Computed values

When Fm-3m Ac(111) on P63mc AlN(10-10) is calculated with r²SCAN+rVV10 (remark: this method failed a lab check: work of separation), the work of separation is 2.02 J/m².

We ran r²SCAN+rVV10 on LuN(100) (Fm-3m) covered by LaBi(100) (Fm-3m), lattice match 2 (remark: this method failed a lab check: work of separation) and found that its work of separation is 0.711 J/m².